First-principles data

## the Σ5 (210)[001] symmetric tilt grain boundary in fcc Ag
r²SCAN + Landauer transport results
remark: this method missed its lab check
areal resistance: 0.189 fΩ m²
mean electron reflectance: 14.4 %
Landauer–Büttiker conductance per unit area: 0.7626 ×10¹⁵ S/m²

## the (433) twin boundary in C11b MoSi2
r²SCAN + Landauer transport results
remark: this method missed its lab check on pure metals' clean boundaries; sensitive to the cell, as the crystal has few channels
areal resistance: 15.8 fΩ m²
mean electron reflectance: 65.5 %
Landauer–Büttiker conductance per unit area: 0.04145 ×10¹⁵ S/m²

## Si substituting for Ti at the asymmetric 82° grain boundary (-1 3 -2)/(-1 0 1) in C54 TiSi2, lowest arrangement found, 9.93 antisite atoms per nm², with a the shortest axis and c the longest
LAK + Landauer transport results
remark: the same calculation in r2SCAN missed its lab check on pure metals' clean boundaries; a lower structure may exist
areal resistance: 3.47 fΩ m²
1 − T̄ for electrons incident from the (1̄ 3 2̄) grain (T̄ = mean transmission probability): 68.6 %
1 − T̄ for electrons incident from the (1̄ 0 1) grain (T̄ = mean transmission probability): 69.3 %
Landauer–Büttiker conductance per unit area: 0.1989 ×10¹⁵ S/m²

## fluorite-type CoSi₂(111)/Cl (8.2 nm⁻²)/CoSi₂(111) junction with both leads Si-terminated, lower layer first, close-packed directions parallel, aligned electrodes
r²SCAN + Landauer transport results
remark: this method missed its lab check on sharp joins of pure metals; an idealized interface; a lower structure may exist
areal resistance: 61.3 fΩ m²
mean electron reflectance: 98.1 %
Landauer–Büttiker conductance per unit area: 0.01599 ×10¹⁵ S/m²

## asymmetric 45.0° tilt grain boundary about [110], (-2 2 7)/(-5 5 3) in bcc Mo
r²SCAN + Landauer transport results
remark: this method missed its lab check
areal resistance: 1.08 fΩ m²
1 − T̄ for electrons incident from the (2̄ 2 7) grain (T̄ = mean transmission probability): 56.9 %
1 − T̄ for electrons incident from the (5̄ 5 3) grain (T̄ = mean transmission probability): 56.4 %
Landauer–Büttiker conductance per unit area: 0.5267 ×10¹⁵ S/m²

## sigma-3 [11̄0] tilt boundary joining the (772̄) plane of one bcc W grain to the (1 1 10) plane of the other
PBEsol + Landauer transport results
remark: the same calculation in r2SCAN missed its lab check
areal resistance: 1.48 fΩ m²
1 − T̄ for electrons incident from the (772̄) grain (T̄ = mean transmission probability): 56.4 %
1 − T̄ for electrons incident from the (1 1 10) grain (T̄ = mean transmission probability): 59.5 %
Landauer–Büttiker conductance per unit area: 0.3914 ×10¹⁵ S/m²

## Σ83 (735)[11-2] symmetric tilt grain boundary in CsCl-type IrAl
PBEsol with spin–orbit coupling + Landauer transport results
remark: the same calculation in r2SCAN missed its lab check on pure metals' clean boundaries; may not be converged
areal resistance: 8.87 fΩ m²
mean electron reflectance: 73.2 %
Landauer–Büttiker conductance per unit area: 0.08248 ×10¹⁵ S/m²

## intrinsic stacking fault on (1 1 1) with displacement vector 1/6[1 1 -2] in fcc Au
PBEsol with spin–orbit coupling + Landauer transport results
remark: the same calculation in r2SCAN missed its lab check
areal resistance: 0.0993 fΩ m²
mean electron reflectance: 7.68 %
Landauer–Büttiker conductance per unit area: 0.7742 ×10¹⁵ S/m²

## the fcc Cu(001) / 7 O atoms per nm² / fcc Cu(001) junction, listed from the bottom up, close-packed rows parallel
r²SCAN + Landauer transport results
remark: this method missed its lab check on sharp joins of pure metals; an idealized interface
areal resistance: 0.881 fΩ m²
mean electron reflectance: 49.5 %
Landauer–Büttiker conductance per unit area: 0.5616 ×10¹⁵ S/m²

## Mo-terminated A15 Mo3Si(001) / 4 atomic planes of hcp Ru(0001) / Mo-terminated A15 Mo3Si(001) junction, stacking sequence from the bottom, 4:15:4 surface-cell match, coherency strain at most 1.4%, relative azimuthal rotation of close-packed rows between neighbours 14° then 14°
PBEsol + Landauer transport results
remark: the same calculation in r2SCAN missed its lab check on sharp joins of pure metals; an idealized interface
areal resistance: 2.33 fΩ m²
mean electron reflectance: 65.0 %
Landauer–Büttiker conductance per unit area: 0.2782 ×10¹⁵ S/m²

## Σ3 (110) twist grain boundary in L12 Al3Sc
r²SCAN + Landauer transport results
remark: this method missed its lab check on pure metals' clean boundaries
areal resistance: 2.20 fΩ m²
mean electron reflectance: 55.7 %
Landauer–Büttiker conductance per unit area: 0.2532 ×10¹⁵ S/m²

## the fcc Cu(111) / hcp Ru(0001) junction, listed from the bottom up, matched at 13:12 surface cells, strained by up to 1.4%, each crystal's close-packed rows turned from the last one's by 16°
PBEsol + Landauer transport results
remark: the same calculation in r2SCAN missed its lab check; an idealized interface
areal resistance: 1.06 fΩ m²
electron reflection coefficient R (mean), bottom Cu side incidence: 50.0 %
mean electron reflectance for downward incidence from the upper Ru: 67.7 %
Landauer–Büttiker conductance per unit area: 0.5548 ×10¹⁵ S/m²

## junction of two B20-phase CoSi(001) electrodes separated by a layer of Cl with an areal density of 7.8 atoms nm⁻², stacking from bottom to top, close-packed rows parallel
PBEsol + Landauer transport results
remark: the same calculation in r2SCAN missed its lab check on sharp joins of pure metals; an idealized interface; sensitive to the cell, as the crystal has few channels; its magnetic state is unsure
areal resistance: 64.5 fΩ m²
mean electron reflectance: 82.8 %
Landauer–Büttiker conductance per unit area: 0.01284 ×10¹⁵ S/m²

## W/TiN/W trilayer of bcc W(110) and N-terminated rock-salt TiN(111), 11 atomic planes thick, bottom-up, matched 10:9:10 in-plane cells, ≤ 1.3% lattice strain, aligned close-packed directions
LAK + Landauer transport results
remark: the same calculation in r2SCAN missed its lab check on sharp joins of pure metals; an idealized interface
areal resistance: 2.30 fΩ m²
mean electron reflectance: 62.1 %
Landauer–Büttiker conductance per unit area: 0.2693 ×10¹⁵ S/m²

## Ir-Ir contact between fcc (111) faces with interfacial Si at 3.5 at/nm², lower layer first, close-packed directions parallel, aligned electrodes
r²SCAN + Landauer transport results
remark: this method missed its lab check on sharp joins of pure metals; an idealized interface
areal resistance: 0.313 fΩ m²
mean electron reflectance: 37.1 %
Landauer–Büttiker conductance per unit area: 1.185 ×10¹⁵ S/m²

## asymmetric 61.9° grain boundary (1 -5 5)/(-7 -1 1) (Σ17) in CsCl-type NiAl
LAK + Landauer transport results
remark: the same calculation in r2SCAN missed its lab check on pure metals' clean boundaries
areal resistance: 0.792 fΩ m²
1 − T̄ for electrons incident from the (1 5̄ 5) grain (T̄ = mean transmission probability): 45.9 %
1 − T̄ for electrons incident from the (7̄ 1̄ 1) grain (T̄ = mean transmission probability): 42.9 %
Landauer–Büttiker conductance per unit area: 0.5608 ×10¹⁵ S/m²

## Al-terminated θ-CuAl2(110) / CsCl-type IrAl(110) junction, bottom-to-top order, 5:8 surface-cell match, maximum strain 0.1%, 22° twist between close-packed rows of successive crystals
r²SCAN + Landauer transport results
remark: this method missed its lab check on sharp joins of pure metals; an idealized interface; may not be converged; a lower structure may exist
areal resistance: 5.27 fΩ m²
mean probability of reflection for electrons arriving from the underlying CuAl₂: 85.1 %
average reflection probability of electrons arriving from the overlying IrAl: 56.0 %
Landauer–Büttiker conductance per unit area: 0.1337 ×10¹⁵ S/m²

## MnP-type NiSi(010) / C11b WSi2(110) junction, bottom-to-top order, 5:8 surface-cell match, maximum strain 2.2%, 2° twist between close-packed rows of successive crystals
LAK + Landauer transport results
remark: the same calculation in r2SCAN missed its lab check on sharp joins of pure metals; an idealized interface; sensitive to the cell, as the crystal has few channels
areal resistance: 10.7 fΩ m²
mean probability of reflection for electrons arriving from the underlying NiSi: 88.5 %
average reflection probability of electrons arriving from the overlying WSi₂: 47.8 %
Landauer–Büttiker conductance per unit area: 0.06362 ×10¹⁵ S/m²

## Σ3 (112)[1-10] symmetric tilt grain boundary in rock-salt TiN
r²SCAN + Landauer transport results
remark: this method missed its lab check on pure metals' clean boundaries
areal resistance: 1.27 fΩ m²
mean electron reflectance: 61.9 %
Landauer–Büttiker conductance per unit area: 0.4891 ×10¹⁵ S/m²

## Σ17 (410)[001] symmetric tilt grain boundary in bcc Nb
LAK + Landauer transport results
remark: the same calculation in r2SCAN missed its lab check; may depend on the cell's size
areal resistance: 0.561 fΩ m²
mean electron reflectance: 51.6 %
Landauer–Büttiker conductance per unit area: 0.9207 ×10¹⁵ S/m²

## fcc Ir(111) / ≈20 Å melt-quenched a-TaN / fcc Ir(111), energy minimum of 3 small configurations, bottom-up stacking, close-packed rows parallel, lead orientations aligned
PBEsol + Landauer transport results
remark: the same calculation in r2SCAN missed its lab check on sharp joins of pure metals; a learned potential made the glass
areal resistance: 8.29 fΩ m²
mean electron reflectance: 94.1 %
Landauer–Büttiker conductance per unit area: 0.1135 ×10¹⁵ S/m²

## symmetric tilt grain boundary (104)[010] of C11b-type WSi₂
PBEsol + Landauer transport results
remark: the same calculation in r2SCAN missed its lab check on pure metals' clean boundaries; sensitive to the cell, as the crystal has few channels; may not be converged
areal resistance: 9.58 fΩ m²
mean electron reflectance: 61.9 %
Landauer–Büttiker conductance per unit area: 0.06465 ×10¹⁵ S/m²

## the asymmetric 35.4° grain boundary (1 -4 1)/(-11 -4 5) (Σ27) in bcc Ta
PBEsol + Landauer transport results
remark: the same calculation in r2SCAN missed its lab check
areal resistance: 0.811 fΩ m²
1 − T̄ for electrons incident from the (1 4̄ 1) grain (T̄ = mean transmission probability): 59.5 %
1 − T̄ for electrons incident from the (1̄1 4̄ 5) grain (T̄ = mean transmission probability): 59.0 %
Landauer–Büttiker conductance per unit area: 0.7300 ×10¹⁵ S/m²

## the CsCl-type RhAl(110) / 8 F atoms per nm² / CsCl-type RhAl(110) junction, listed from the bottom up, close-packed rows parallel
LAK + Landauer transport results
remark: the same calculation in r2SCAN missed its lab check on sharp joins of pure metals; an idealized interface; a lower structure may exist
areal resistance: 5.37 fΩ m²
mean electron reflectance: 68.4 %
Landauer–Büttiker conductance per unit area: 0.1273 ×10¹⁵ S/m²